Computed values

| formula | space group | functional | Fermi-level density of states [per eV per atom] |
|---|---|---|---|
| La2AgC | Cmcm | DFT (r2SCAN) | 0.55 |
| Zr$_3$ZnN | No. 221 | DFT (r2SCAN) | 0.45 |
| LaAu$_2$Zn$_4$ | No. 136 | DFT (r2SCAN) | 0.29 |
| CrMn4Co10Si5 | R-3m | DFT (r2SCAN) | 0.27 |
| LaRu$_2$Al$_3$ | No. 63 | DFT (r2SCAN) | 0.64 |
| YPdCu | P-6m2 | DFT (r2SCAN) | 0.56 |
| filled skutterudite NdFe4P12 | - | DFT (r2SCAN) | 0.37 |
| Ca$_2$MgIn$_6$ | No. 191 | DFT (r2SCAN) | 0.40 |
| CsRbReS4 | P21/m | r2SCAN+rVV10 | 0.49 |
| Fe$_5$IrAl$_6$ | No. 65 | DFT (r2SCAN) | 0.28 |
| LaPtGaAl$_2$ | No. 107 | DFT (r2SCAN) | 0.48 |
| Mn$_3$Pt$_{12}$Al | No. 123 | DFT (r2SCAN) | 0.73 |
| Ba$_2$Ag$_5$Au$_{12}$ | No. 166 | DFT (r2SCAN) | 0.22 |
| Ba$_3$Pd$_4$Sn$_2$ | No. 12 | DFT (r2SCAN) | 0.57 |
| Ta$_3$Ir$_4$Zn | No. 123 | DFT (r2SCAN) | 0.73 |
| RhPtAl2 | P4/mmm | DFT (r2SCAN) | 0.39 |